First-principles data

Task: estimate the r²SCAN on HSE06 geometries result for Al on Si's site next to a vacancy of Si in diamond cubic Si in Fd-3m (charge 0, spin 1/2, about C2h symmetry, nucleus: Al with 6 Si at 2.75 to 2.80 Å, part of the defect, 2.75 Å from the atom with the most spin) (remark: sensitive to the k-mesh; the isotropic part lacks core polarization).
Answer: isotropic ²⁷Al hyperfine coupling a -70.2 MHz and axial ²⁷Al hyperfine coupling b (A∥ = a + 2b) -1.11 MHz

Task: estimate the ωB97M(2) with measured sublimation enthalpies and rev-vdW-DF2's formation energy of the solid result for the reaction of gaseous TaI<sub>5</sub> with 13/8 Si<sub>2</sub>H<sub>6</sub>(g) to give solid TaSi<sub>2</sub>, 5/4 SiI<sub>4</sub>(g) and 39/8 H<sub>2</sub>(g) (remark: the same calculation in ωB97M-V missed its lab check).
Answer: reaction enthalpy at 298 K -2.03 eV

Q: What does PBE0-D3(BJ)//ωB97X-D3(BJ) give for the gas-phase dissociation GeH3(SMe) → GeH3 + SMe (remark: not checked against measurements)?
A: The bond dissociation energy at 0 K is 3.09 eV.

Task: estimate the r²SCAN result for an O atom (neighbours Ga at 1.85 Å (which has 5 O), In at 2.08 Å (6 O), In at 2.13 Å (6 O)) in amorphous indium gallium zinc oxide with an atomic ratio of In:Ga:Zn = 2:1:1 (defect-free, melt-quenched sample 2) (remark: not checked against measurements; a learned potential made the glass).
Answer: initial-state O 1s binding-energy shift (relative to its element's mean in the defect-free film) -0.78 eV

Task: estimate the LAK on r²SCAN geometries result for a Zn atom (bonded to 4 O; 2.43 Å from the defect) at interstitial H (charge -1; as a hydroxyl; nearest metals Ga at 2.2 Å, Zn at 2.4 Å, In at 2.7 Å, Ga at 2.8 Å and Zn at 2.9 Å) in amorphous InGaZnO4 of low density (5.53 g/cm³) (remark: such values missed their lab check; a learned potential made the glass; metals trap two of the electrons, and in HSE06 such forms are almost never as stable as charge +1; includes a lasting rearrangement of the glass).
Answer: quadrupole coupling C_Q of ⁶⁷Zn 36.7 MHz

Task: estimate the RPBE//r²SCAN+rVV10 result for the reaction O(g) → O(surface) on initially clean Al(111) after adsorption of 21.8 O atoms per nm² (surface area of 0.83 nm² per cell) (remark: r2SCAN+rVV10 missed its lab check; a rebuilt layer, which a real surface needn't reach).
Answer: mean reaction energy (from zero up to this coverage) -7.18 eV

Task: estimate the rev-vdW-DF2 result for the transformation of surface-bound Mo(NH)Br<sub>3</sub> into surface-bound Mo(HBr)NBr<sub>2</sub> on the Mo/N-terminated (001) facet of β-phase Mo<sub>2</sub>N (remark: this method missed its lab check; the program warned about an electronic state).
Answer: activation barrier from the adsorbed reactant 2.65 eV

Q: What does GGA-PBEsol give for O-site P in rock salt MgO (charge state q = 0, spin S = 1/2) (remark: sensitive to a small gap between the defect's levels)?
A: The stretching force constant between P and Mg (the 6 nearest Mg) is 9.4 eV/Å².

Task: estimate the r²SCAN+rVV10 result for the band of the antisymmetric Si-H stretch of SiH3 bonded to Si (one mode per cell) at the reacting site after the step SiH4(g) → SiH3* + H* (at the two atoms of one dimer (bare Si and bare Si)) on clean Si0.5Ge0.5(001)-2×1 (2.5 nm² cell) (remark: not checked against measurements; this method's intensities are noisy on Si and Ge, and weak ones by twofold or more; the product may have lower forms).
Answer: infrared intensity (per cell, field normal to the surface) 1.3 km/mol

Q: What does ωB97M-V/SMD//B3LYP-D4 give for H<sub>3</sub>PO<sub>4</sub>-facilitated water attack on cluster-modeled SiO<sub>2</sub> (SiF<sub>3</sub>-OSiH<sub>3</sub>) with Si-O bond rupture in an aqueous medium (associative pathway, 3 additional explicit waters, etchant concentration 1 mol/L) (remark: this method missed its lab check)?
A: The Gibbs energy of the product complex relative to the separated reactants (25 °C) is 31.1 kJ/mol.

Q: What does rev-vdW-DF2 give for the dissociation of adsorbed N<sub>2</sub>O into adsorbed NO and N on Ru(0001) at an EtCp precoverage of 1.9 nm⁻² (in-plane cell area 1.59 nm²) (remark: this method missed its lab check on clean surfaces' barriers)?
A: The activation barrier from the adsorbed reactant is 0.15 eV, the reverse activation barrier from the separately adsorbed products is 2.04 eV and the energy of the transition state relative to the gas-phase reactant is -1.44 eV.

Q: What does r²SCAN+rVV10 give for the reaction O-H* + MoCl5 → O-MoCl4* + HCl at a full inhibitor layer of (tert-butyl)(dimethylamino)dimethylsilane (bound by SiMe2(tBu)(NMe2) + H* → SiC6H15* + C2H7N; 2.1 per nm²), less one molecule per cell, on amorphous SiO<sub>2</sub> surface bearing 4.1 OH groups per nm² (A = 1.45 nm² per cell) (remark: one patch of a glass that a learned potential made; the slab has a lower form)?
A: The Bader charge of the reacting O atom at the transition state is -1.39 e, the Bader charge of the reacting H atom at the transition state is 0.54 e, the Bader charge of the reacting Mo atom at the transition state is 2.20 e and the Bader charge of the reacting Cl atom at the transition state is -0.49 e.

Q: What does ωB97M-V without VV10//ωB97X-D3(BJ) give for gaseous B(NMe2) (name: (dimethylamido)boron) (remark: not checked against measurements)?
A: The mean static electronic polarizability is 8.22 Å³.

Q: What does rev-vdW-DF2//PBE0-D3(BJ) give for the gas-phase reaction Al(C2H5)2(EtCp) → Al(C2H5)(EtCp) + C2H5 (remark: not checked against measurements)?
A: The reaction enthalpy at 298 K is 277.6 kJ/mol.

Q: What does r²SCAN give for the 13 O atoms (those within 4 Å of the defect) at interstitial H (charge -1; as H on metal; nearest metals In at 1.8 Å, In at 2.1 Å, Ga at 2.9 Å, In at 3.0 Å and Ga at 3.4 Å) in amorphous indium gallium zinc oxide with an atomic ratio of In:Ga:Zn = 2:3:1 (remark: not checked against measurements; a learned potential made the glass; usually not the lowest form at this charge; without the cell's charged background, about 0.2 eV higher per unit of positive charge)?
A: The mean initial-state O 1s binding-energy shift (relative to the same atoms without the defect) is -0.25 eV.

Task: estimate the PBEsol on HSE06 geometries result for C on O's site next to a vacancy of O in monoclinic ZrO2 in P21/c (charge +1, spin 1/2, on the O site with 4 Zr at a mean 2.21 Å and the O site with 3 Zr at a mean 2.09 Å, about C1 symmetry, nucleus: Zr with 6 O at 2.07 to 2.24 Å and 1 C at 2.38 Å, 2.38 Å from the atom with the most spin) (remark: this charge is never the stable one).
Answer: quadrupole coupling eQVzz/h of ⁹¹Zr -20.9 MHz and net spin on the atom (in its Voronoi cell) 0.043 electrons

Task: estimate the ωB97X-D3(BJ) result for gaseous BH2(NHMe)⁺ (doublet, cation of: (methylamino)borane).
Answer: B-H distance (center to ligand) 1.191 Å, B-N distance 1.474 Å, H-B-H angle 126 degrees and H-B-N angle 117 degrees

Task: estimate the RPBE on r²SCAN geometries result for Ta-site Al in amorphous Ta<sub>4</sub>N (averaged over sites) (remark: not checked against measurements; a learned potential made the glass).
Answer: substitution energy (against bulk Al and bulk Ta) 0.13 eV

Task: estimate the transition-state theory on r²SCAN+rVV10 result for the reaction Hf(NMe2)4 → C8H23HfN4* + H* (by C-H scission; Hf(NMe2)4 = tetrakis(dimethylamido)hafnium) at a full inhibitor layer of trimethoxy(propyl)silane (bound by Si(nPr)(OMe)3 → SiC5H13O2* + CH2O* + ½ H2; 2.0 per nm²), less one molecule per cell, on pristine W(110) (A = 1.48 nm², P = 10 Pa) (remark: not checked against measurements; the reference layer relaxed to a lower form; with estimated vibrations).
Answer: log10 of the net rate per site in s⁻¹, ignoring competing reactions (150 °C) 4.1, log10 of the net rate per site in s⁻¹, ignoring competing reactions (250 °C) 4.1 and log10 of the net rate per site in s⁻¹, ignoring competing reactions (350 °C) 4.0

Q: What does PBEsol on HSE06 geometries give for O-site S in bixbyite In<sub>2</sub>O<sub>3</sub> (charge +1, spin 1/2, about C1 symmetry, nucleus: In with 6 O at 2.12 to 2.25 Å, 3.57 Å from the atom with the most spin) (remark: this charge is never the stable one)?
A: The quadrupole coupling eQVzz/h of ¹¹⁵In is 127 MHz and the net spin on the atom (in its Voronoi cell) is -0.003 electrons.

Q: What does r²SCAN+rVV10 give for t-phase Hf<sub>0.5</sub>Zr<sub>0.5</sub>O<sub>2</sub> (P42/nmc) with 18.8% Sc (cation-site basis) and 4.69% compensating O vacancies (O-site basis) (0 GPa, Hf<sub>13</sub>Zr<sub>13</sub>Sc<sub>6</sub>O<sub>61</sub> quasirandom supercell, single configuration) (remark: the tetragonal cell is distorted, and is tetragonal only on average; nearer to cubic than to tetragonal)?
A: The volume per cation site is 32.78 Å³.

Q: What does optB88-vdW//rev-vdW-DF2 give for the reaction N(CH3)2* → CH3NCH2* + H* on Mo(321) (remark: the same calculation in rev-vdW-DF2 missed its lab check)?
A: The activation barrier from the adsorbed reactant is 0.56 eV.

Q: What does PBEsol ΔSCF on r²SCAN+rVV10 geometries give for a surface Hf atom (bonded to 6 O, and to C of the adsorbate; 1.5 Å below the adsorbate-free surface's top heavy atom) beside intact adsorbed InMe3 on hydroxylated monoclinic HfO<sub>2</sub> (-111) facet with 2.3 terminal OH and 2.3 μ-OH groups per nm² (surface concentration Γ = 0.76 nm⁻²) (remark: its lab check passed, but had no case like this; less sure for a transition metal in a compound)?
A: The core-level Hf 4f7/2 binding-energy shift (relative to the substrate's own line) is -0.04 eV.

Q: What does r²SCAN+rVV10 give for MoCl5 adsorbed on a full inhibitor layer of acetylacetone (enol) (bound by Hacac → C5H7O2* + ½ H2; 3.4 per nm²) on clean (100) surface of TiN (A = 1.78 nm² per cell) (remark: not checked against measurements; the adsorbed precursor is ionized, so this holds only at about one per cell)?
A: The molecular adsorption energy (negative if bound) is -2.45 eV.

Q: What does r²SCAN give for a Zn atom (bonded to 4 O; to 5 O without the defect; 2.63 Å from the defect) at an O vacancy (charge 0; the missing O was bonded to 2 Ga and 2 Zn; nearest metals Ga at 1.5 Å, Ga at 1.7 Å, Zn at 2.5 Å, Zn at 2.6 Å and Ga at 3.3 Å) in amorphous Ga-Zn-O with Ga:Zn = 5:1 (remark: not checked against measurements; a learned potential made the glass; with the core hole its sign may differ)?
A: The initial-state Zn 1s binding-energy shift (relative to its element's mean in the defect-free film) is 0.17 eV and the initial-state Zn 1s binding-energy shift (relative to the same atom without the defect) is 0.17 eV.

Task: estimate the RPBE on rescaled r²SCAN geometries result for vacancy-trapped hydrogen in Nb in Im-3m (H in 5-fold Nb coordination).
Answer: binding energy of interstitial H to the vacancy (positive if they attract, without zero-point energy) 0.31 eV and binding energy of interstitial H to the vacancy (positive if they attract, with zero-point energy from r2SCAN) 0.39 eV

Q: What does r²SCAN-D4//ωB97X-D3(BJ) give for the gas-phase ion-pair formation e⁻ + InMe(tBu) → InMe⁻ + tBu⁺ + e⁻ (remark: not checked against measurements)?
A: The thermochemical threshold energy at 0 K is 7.08 eV.

Q: What does r²SCAN give for interstitial Cr in 4H-SiC in P63mc (remark: a lower state may be missing)?
A: The unpaired electrons (charge +3) is 3, the unpaired electrons (charge +2) is 2, the unpaired electrons (charge +1) is 1, the unpaired electrons (charge 0) is 0.0, the local moment on the Cr atom (charge +3, in its PAW sphere) is 2.17 μB and the local moment on the Cr atom (charge +2, in its PAW sphere) is 1.48 μB.

Task: estimate the rev-vdW-DF2 result for AlH<sub>2</sub>(N(CH<sub>3</sub>)<sub>3</sub>) adsorbed on Al/Co-terminated CoAl(110) (remark: this method missed its lab check).
Answer: formation energy (against Al(s), CH4(g), NH3(g) and H2(g)) -0.25 eV

Q: What does CCSD(T)//PBE0-D3(BJ) give for the gas-phase reaction GaEt3(NCMe) → GaEt3 + MeCN (NCMe: acetonitrile)?
A: The bond dissociation enthalpy at 298 K is 46.4 kJ/mol.

Q: What does transition-state theory on optB88-vdW//r²SCAN+rVV10 give for MoCl5 adsorbed on pristine Ta(110) (A = 1.23 nm² per cell) (remark: not checked against measurements; a lower, reacted state exists)?
A: The Arrhenius activation energy of molecular desorption (250 °C) is 7.46 eV, the log10 of the rate constant of molecular desorption in s⁻¹ (150 °C) is -69.9, the log10 of the rate constant of molecular desorption in s⁻¹ (250 °C) is -52.9, the log10 of the rate constant of molecular desorption in s⁻¹ (350 °C) is -41.4 and the log10 of the rate constant of molecular desorption in s⁻¹ (450 °C) is -33.1.

Q: What does HSEsol give for Sn-site Cu in rutile SnO<sub>2</sub> (lowest-energy structure taken separately for each charge) (remark: not checked against measurements)?
A: The relaxation volume (charge +1, Fermi level at the valence band top) is -2.7 Å³ and the relaxation volume (charge +1, Fermi level at the conduction band bottom) is 5.9 Å³.